Q: What does r2SCAN give for Y2RuGa [P4/mmm]?
A: The wavelength of the dip in reflectivity is 500 nm and the reflectivity at the bottom of the spectral dip is 46 %.

Task: estimate the r2SCAN result for TaSn$_{2}$ [I4/mcm].
Answer: wavelength of the dip in reflectivity 550 nm and reflectivity at the bottom of the spectral dip 48 %

Q: What does r2SCAN give for LaIrZnAl [R3m]?
A: The wavelength of the dip in reflectivity is 520 nm and the reflectivity at the bottom of the spectral dip is 45 %.

Task: estimate the r2SCAN result for La2Pt4AgGa3 [P-4m2].
Answer: wavelength of the dip in reflectivity 440 nm and reflectivity at the bottom of the spectral dip 40 %

Q: What does r2SCAN give for Cu$_{3}$WSe$_{4}$ [P-43m]?
A: The wavelength of the dip in reflectivity is 400 nm and the reflectivity at the bottom of the spectral dip is 29 %.

Task: estimate the r2SCAN result for Sc$_{2}$IrAuC [P4/mmm].
Answer: wavelength of the dip in reflectivity 400 nm and reflectivity at the bottom of the spectral dip 35 %

Q: What does r2SCAN give for NbBe2 [Fd-3m]?
A: The wavelength of the dip in reflectivity is 600 nm and the reflectivity at the bottom of the spectral dip is 50 %.

Q: What does r2SCAN give for Zr$_{2}$BiP [P6$_{3}$/mmc]?
A: The wavelength of the dip in reflectivity is 440 nm and the reflectivity at the bottom of the spectral dip is 45 %.

Task: estimate the r2SCAN result for Sc$_{5}$Rh$_{6}$In [Immm].
Answer: wavelength of the dip in reflectivity 420 nm and reflectivity at the bottom of the spectral dip 31 %

Q: What does r2SCAN give for Pt$_{2}$Zn$_{4}$GaAl [P-6m2]?
A: The wavelength of the dip in reflectivity is 690 nm and the reflectivity at the bottom of the spectral dip is 46 %.

Task: estimate the r2SCAN result for Sc$_{2}$ZnIn$_{5}$ [Amm2].
Answer: wavelength of the dip in reflectivity 410 nm and reflectivity at the bottom of the spectral dip 57 %

Task: estimate the r2SCAN result for Y2RuZn2 [Immm].
Answer: wavelength of the dip in reflectivity 500 nm and reflectivity at the bottom of the spectral dip 46 %

Q: What does r2SCAN give for Cr2CoIr [P4/mmm]?
A: The wavelength of the dip in reflectivity is 640 nm and the reflectivity at the bottom of the spectral dip is 56 %.

Task: estimate the r2SCAN result for TiNbPd$_{2}$ [P4/mmm].
Answer: wavelength of the dip in reflectivity 410 nm and reflectivity at the bottom of the spectral dip 47 %

Q: What does r2SCAN give for Ta$_{4}$NiP [I422]?
A: The wavelength of the dip in reflectivity is 570 nm and the reflectivity at the bottom of the spectral dip is 49 %.

Task: estimate the r²SCAN+rVV10 result for TlSe-type InGaSe2 [I4/mcm].
Answer: wavelength of the dip in reflectivity 700 nm and reflectivity at the bottom of the spectral dip 29 %